Simulation summary

Within DFT (PBEsol), tetragonal CaInMgZn₂ in I4̄m2 (in the unit cell of CaMgZn₂Al) is found to have a density of states within about 0.2 eV of the Fermi energy of 0.463 states/eV per atom.